First-principles data

formula & space group & theory & lattice thermal conductivity along a at 300 K by the Boltzmann equation in r2SCAN [W/(m K)] & lattice thermal conductivity along b at 300 K by the Boltzmann equation in r2SCAN [W/(m K)] & lattice thermal conductivity along c at 300 K by the Boltzmann equation in r2SCAN [W/(m K)] & free path beyond which half of the heat is carried at 300 K by the Boltzmann equation in r2SCAN [nm] & mean lattice thermal conductivity with one isotope of each element at 300 K by the Boltzmann equation in r2SCAN [W/(m K)] & share of the heat-carrying phonons' scattering that is by four-phonon collisions at 300 K by the Boltzmann equation in r2SCAN [%] \\
\hline
ordered In0.875Al0.125P & F-43m & r2SCAN+rVV10 & 35.25 & 35.25 & 35.25 & 487.0 & 35.72 & 18.4 \\
SrMg2N2 & P-3m1 & r²SCAN & 12.08 & 12.08 & 7.98 & 45.2 & 10.89 & 6.4 \\
CaP & P-62m & r²SCAN & 8.36 & 8.36 & 8.97 & 27.6 & 8.73 & 6.8 \\
ordered Mg0.2Cd0.8S & I-4 & r2SCAN+rVV10 & 7.26 & 7.26 & 5.74 & 185.6 & 6.90 & 22.4 \\